DFT results

crystal & symmetry & case & theory & remark & result \\
\hline
CaNi4AsP2 & P4/mmm & - & DFT (r2SCAN) & - & density of states within about 0.2 eV of the Fermi level 0.594 states/eV per atom \\
SrZrCu2Zn2 & P-3m1 & - & DFT (PBEsol) & without LO-TO splitting & highest zone-center phonon frequency 205 cm⁻¹ \\
CsZn2BO3Cl2 & R32 & - & DFT (PBEsol) & - & theoretical band gap 3.88 eV \\
La4Se3SAt4 & Cm & - & r²SCAN+D3(BJ) & - & theoretical band gap 2.48 eV \\
Ti6AgSb2 & P-62m & - & DFT (r2SCAN) & - & theoretical band gap 0.00 eV \\
BAl4As4Sb & I-4m2 & +4.5% shear strain between [100] and [001] & PET-OMAD-S+D3(BJ) (machine-learned potential) & - & energy relative to the unstrained cell 6.144 meV/atom; shear stress 2.043 GPa \\
TiRh2 & Cmmm & - & DFT (PBEsol) & - & density of states within about 0.2 eV of the Fermi level 0.693 states/eV per atom \\
Pd2Cu3In3 & P-62m & - & hybrid DFT (HSE06) & without LO-TO splitting & highest zone-center phonon frequency 194 cm⁻¹ \\
MgCuZn2 & I-4m2 & - & DFT (PBEsol) & - & lowest optical phonon at the zone centre (negative if imaginary) 114.0 cm⁻¹ \\
TlMgInI2Br4 & C2 & - & TM & - & theoretical band gap 2.33 eV \\
CsPSSe2 & Immm & +0.8% uniaxial strain along [100] & DFT (PBEsol) & - & volume 32.0 Å³ per atom \\
MgRhZn & Pm & - & DFT (r2SCAN) & - & theoretical band gap 0.00 eV \\
MgPbPAs & I212121 & - & WC & doubtful: the gap is so narrow that the bands may be crossed or inverted & theoretical smallest direct gap 0.144 eV \\
Sn2CGe & P63mc & - & hybrid DFT (HSE06) & - & density of states within about 0.2 eV of the Fermi level 0.126 states/eV per atom; shear modulus (Hill average) 44.49 GPa; Young's modulus (Hill average) 112.3 GPa; elastic constant C11 132.4 GPa; elastic constant C12 53.04 GPa; elastic constant C13 39.16 GPa \\
Hf2CTe & R-3m & - & DFT (PBEsol) & - & density of states within about 0.2 eV of the Fermi level 0.339 states/eV per atom; mean Fermi velocity 3.953 10⁵ m/s; shear modulus (Hill average) 90.60 GPa; Young's modulus (Hill average) 226.4 GPa; elastic constant C11 273.1 GPa; elastic constant C12 72.51 GPa \\
BaFeRhP2 & I-4m2 & uniaxially strained by +1% along [001], zero transverse strain & DFT (r2SCAN) & - & density of states within about 0.2 eV of the Fermi level 0.365 states/eV per atom \\
Cd3GeI8 & R-3m & -0.5% (0001) biaxial strain & hybrid DFT (HSE06) & - & theoretical smallest direct gap 3.128 eV \\
Sc5AlN6 & P2/m & - & optPBE-vdW & - & formation energy -1.92 eV per atom \\
Sr3S2Se & P-3m1 & - & DFT (PBEsol) & - & bulk modulus 50 GPa \\
Mg2Zn5Se2Te5 & R3m & - & DFT (r2SCAN) & - & density 4.947 g/cm³; mean distance to the nearest neighbour 2.601 Å; lattice constant a 4.296 Å; lattice constant c 73.80 Å; mean distance from the Zn site to its 4 nearest neighbours 2.621 Å \\
InGaAs2 & R3m & - & GFN1-xTB (tight binding) & - & volume 25.2 Å³ per atom \\
delafossite CuInO2 & R-3m & +3.6% shear strain between [11-20] and [1-100] & DFT (PBEsol) & - & energy relative to the unstrained cell 2.766 meV/atom; shear stress 1.804 GPa \\
InAl4As4Sb & Imm2 & - & DFT (r2SCAN) & - & formation energy -0.49 eV per atom \\
HfZrCuIn & I4/mmm & pressure: 15 GPa & hybrid DFT (HSE06) & - & density of states within about 0.2 eV of the Fermi level 0.495 states/eV per atom \\